Simulation summary

[DD-PBE0] Ba2IBr3 in P-4m2, No. 115: calculated band gap = 6.3 eV
[LDA] Mo8NbTa in Cmmm, No. 65, +2% (001) biaxial strain, out-of-plane dimension fixed: calculated band gap = 0.0 eV
[HSE06] trigonal BaSi2 in P-3m1, -1.5% biaxial strain in the (11-20) plane: calculated band gap = 0.0 eV; vs measured: unstrained BaSi2 (orthorhombic, BaSi2 type, Pnma): band gap 1.3 eV (300 K, indirect; one of two listed values)
[MS0] ZrS2 in P21/m, No. 11: calculated band gap = 1.5 eV; vs measured: ZrS2 (P-3m1): band gap 1.82 eV
[MS0] Mg3Zn2O5 in R-3m: calculated band gap = 3.4 eV
[HSE06] NaLiCoSnO4 in P2/m: calculated band gap = 2.9 eV
[HSEsol] ZrIr2Zn in Fm-3m: calculated band gap = 0.0 eV
[HSE06] TiZrMoSi6 in P2: calculated band gap = 0.0 eV
[HSE06+D3(BJ)] Nb2MgO2F8 in C2/m, No. 12: calculated band gap = 6.6 eV
[mBJ] ZrHf3O8 in P2/m, No. 10: calculated band gap = 4.8 eV
[HSE06+D3] AlCl2I in C2/m, No. 12, at the lattice parameters of GaCl2I: calculated band gap = 5.0 eV
[mBJ] Mg2Be2SeTe3 in P-4m2, No. 115, at the lattice parameters of Be2Mg2STe3: calculated band gap = 2.7 eV
[LDA] HfZrPtS6 in P3m1, +1.5% biaxial strain in the (0001) plane: calculated band gap = 0.6 eV
[WC] SnAg4Sb in P4mm, No. 99: calculated band gap = 0.0 eV
[HSE06] Nb2Mg3O8 in C2/m, No. 12, -4.5% axial strain along [001] at fixed cross-section: calculated band gap = 6.2 eV
[LDA] AlNb4SiC2 in P-6m2, No. 187: calculated band gap = 0.0 eV